lithium orthotantalate (Li₃TaO₄) in No. 13, Li-site Mg (Mg_Li) (site 3 of 3), 1 out of 12
functional: MACE-MPA-0+D3(BJ) (machine-learned potential)
substitution energy: 0.2 eV

F₆GeHg in No. 148, Hg-site Zn (Zn_Hg), 1 out of 4
functional: PET-OMat-S (machine-learned potential)
substitution energy: -2.5 eV

ordered Sn₀.₁₂₅Ge₀.₄₃₇₅Si₀.₄₃₇₅ in No. 6, Sn-site Pb (Pb_Sn) (next to 3 Ge and 1 Si), 1 out of 4
functional: DFT-LDA
remark: doubtful: it includes the strain energy of another functional's geometry
substitution energy: 0.7 eV

Cu3Au-type MnPt₃, Mn-site Si (Si_Mn), 1 out of 8
functional: DFT (PBEsol)
substitution energy: -0.2 eV

InGaAlN3 in P63mc, Pb substituting for In, 1 in 8
functional: SevenNet-0 (machine-learned potential)
substitution energy: 1.8 eV

ordered Cd₀.₁₂₅Zn₀.₈₇₅S in No. 6, S-site Se (Se_S) (site 6 of 8), 1 out of 16
functional: r2SCAN meta-GGA
substitution energy: 0.4 eV

alpha-C₂SiTi₃, Ti-site Pt (Pt_Ti) (3-fold site), 1 out of 24
functional: r2SCAN-L
remark: doubtful: it includes the strain energy of another functional's geometry
substitution energy: 3.0 eV

AgLa₂Mg₄Rh in No. 38, La-site Y (Y_La) (13-fold site), 1 out of 8
functional: mBEEF
remark: doubtful: it includes the strain energy of another functional's geometry
substitution energy: 0.0 eV